Computed values

According to DFT-r2SCAN, a (100)-oriented surface of ZrPdAs2 (space group P4/nmm, no. 129) (d_slab = 5.8 Å) has an average nearest-neighbour interatomic distance of 2.619 Å, an extent of the slab's atomic coordinates along the surface normal of 4.286 Å and a shortest interatomic distance of 2.463 Å. According to DFT-HSE06, a (110)-oriented surface of Bi2Si2O7 (space group C2/m, no. 12) (d_slab = 11.1 Å) has an average nearest-neighbour interatomic distance of 1.732 Å, an extent of the slab's atomic coordinates along the surface normal of 9.511 Å and a shortest interatomic distance of 1.590 Å. According to DFT-PBEsol, the (100) surface of ThFe2Si2 (space group I4/mmm) (4.0 Å film) has an average nearest-neighbour interatomic distance of 2.372 Å, an extent of the slab's atomic coordinates along the surface normal of 2.730 Å and a shortest interatomic distance of 2.336 Å. At the DFT-r2SCAN level, a (110)-oriented surface of In4ZnBa (space group Cmcm, no. 63) (d_slab = 4.5 Å) shows an average nearest-neighbour interatomic distance of 2.930 Å, an extent of the slab's atomic coordinates along the surface normal of 3.432 Å and a shortest interatomic distance of 2.740 Å. At the DFT-PBEsol level, a (0001)-oriented surface of Co2Se3 (space group R-3c, no. 167) (d_slab = 5.2 Å) shows an average nearest-neighbour interatomic distance of 2.260 Å, an extent of the slab's atomic coordinates along the surface normal of 2.867 Å and a shortest interatomic distance of 2.094 Å. At the DFT-PBEsol level, a (0001)-oriented surface of CoRu3 (space group P6_3/mmc, no. 194) (d_slab = 6.2 Å) shows an average nearest-neighbour interatomic distance of 2.515 Å, an extent of the slab's atomic coordinates along the surface normal of 4.083 Å and a shortest interatomic distance of 2.465 Å. According to DFT-r2SCAN, a (10-10)-oriented surface of IrRu5 (space group P-62m, no. 189) (d_slab = 4.0 Å) has an average nearest-neighbour interatomic distance of 2.454 Å, an extent of the slab's atomic coordinates along the surface normal of 2.453 Å and a shortest interatomic distance of 2.437 Å. At the DFT-r2SCAN level, the (11-20) surface of PtPd3 (space group P-6m2) (4.1 Å film) shows an average nearest-neighbour interatomic distance of 2.615 Å, an extent of the slab's atomic coordinates along the surface normal of 2.642 Å and a shortest interatomic distance of 2.492 Å. At the DFT-HSE06 level, the (010) surface of CaO2 (space group C2/c) (5.3 Å film) shows an average nearest-neighbour interatomic distance of 1.734 Å, an extent of the slab's atomic coordinates along the surface normal of 4.047 Å and a shortest interatomic distance of 1.450 Å. According to DFT-PBEsol, a (001)-oriented surface of Ga2Mg5 (space group C2/c, no. 15) (d_slab = 9.1 Å) has an average nearest-neighbour interatomic distance of 2.767 Å, an extent of the slab's atomic coordinates along the surface normal of 7.586 Å and a shortest interatomic distance of 2.694 Å. According to DFT-r2SCAN, a (110)-oriented surface of RhRuHf2 (space group Fm-3m, no. 225) (d_slab = 6.8 Å) has an average nearest-neighbour interatomic distance of 2.737 Å, an extent of the slab's atomic coordinates along the surface normal of 4.640 Å and a shortest interatomic distance of 2.660 Å. According to DFT-r2SCAN, a (10-11)-oriented surface of Ni7Ti6 (space group R-3m, no. 166) (d_slab = 4.0 Å) has an average nearest-neighbour interatomic distance of 2.389 Å, an extent of the slab's atomic coordinates along the surface normal of 3.416 Å and a shortest interatomic distance of 2.322 Å. According to DFT-r2SCAN, a (100)-oriented surface of TiZr5C6 (space group C2/m, no. 12) (d_slab = 20.8 Å) has an average nearest-neighbour interatomic distance of 2.270 Å, an extent of the slab's atomic coordinates along the surface normal of 18.57 Å and a shortest interatomic distance of 2.209 Å. At the DFT-PBEsol level, a (100)-oriented surface of Pd8Cr (space group I4/mmm, no. 139) (d_slab = 16.4 Å) (remark: not the ground state) shows an average nearest-neighbour interatomic distance of 2.677 Å, an extent of the slab's atomic coordinates along the surface normal of 14.89 Å and a shortest interatomic distance of 2.639 Å. At the DFT-r2SCAN level, a (110)-oriented surface of B2 CuBe (d_slab = 15.1 Å) shows an average nearest-neighbour interatomic distance of 2.297 Å, an extent of the slab's atomic coordinates along the surface normal of 13.20 Å and a shortest interatomic distance of 2.268 Å. At the DFT-PBEsol level, a (001) film of Pt3AgCu8 (about 13 Å thick ({111} on the underlying cubic axes), with Co for the outermost Cu) shows an average nearest-neighbour interatomic distance of 2.525 Å, a height difference Δz between the highest and lowest atoms of 10.65 Å and a shortest interatomic distance between a substituted site and the remainder of the film of 2.552 Å. According to DFT-r2SCAN, the (100) surface of CaAuAl (space group P4/nmm) (19.3 Å film) has an average nearest-neighbour interatomic distance of 2.774 Å, an extent of the slab's atomic coordinates along the surface normal of 17.34 Å and a shortest interatomic distance of 2.538 Å. According to DFT-r2SCAN, the (100) surface of Hf2ZrN (space group Cmmm) (9.6 Å film) has an average nearest-neighbour interatomic distance of 2.227 Å, an extent of the slab's atomic coordinates along the surface normal of 7.594 Å and a shortest interatomic distance of 2.178 Å. At the DFT-PBEsol level, a (001) film of PtCo (roughly 7 Å in thickness, outermost Pt sites occupied by Rh) shows an average nearest-neighbour interatomic distance of 2.503 Å, a height difference Δz between the highest and lowest atoms of 4.931 Å and a shortest interatomic distance between a substituted site and the remainder of the film of 2.509 Å. According to DFT-r2SCAN, the (0001) surface of Au (space group R-3m) (4.8 Å film) has an average nearest-neighbour interatomic distance of 2.890 Å, an extent of the slab's atomic coordinates along the surface normal of 2.580 Å and a shortest interatomic distance of 2.890 Å. At the DFT-PBEsol level, a (110)-oriented surface of tetrataenite (NiFe) (d_slab = 8.7 Å) shows an average nearest-neighbour interatomic distance of 2.439 Å, an extent of the slab's atomic coordinates along the surface normal of 6.961 Å and a shortest interatomic distance of 2.422 Å. At the DFT-r2SCAN level, the (100) surface of Zr2PtSi2 (space group Immm) (3.8 Å film) shows an average nearest-neighbour interatomic distance of 2.530 Å, an extent of the slab's atomic coordinates along the surface normal of 1.982 Å and a shortest interatomic distance of 2.419 Å. According to DFT-r2SCAN, a (100)-oriented surface of Cu3Ni (space group I4/mmm, no. 139) (d_slab = 3.6 Å) has an average nearest-neighbour interatomic distance of 2.412 Å, an extent of the slab's atomic coordinates along the surface normal of 2.207 Å and a shortest interatomic distance of 2.396 Å. According to DFT-r2SCAN, the (101) surface of Zr2BiO2 (space group I4/mmm) (7.1 Å film) has an average nearest-neighbour interatomic distance of 2.256 Å, an extent of the slab's atomic coordinates along the surface normal of 5.616 Å and a shortest interatomic distance of 1.977 Å.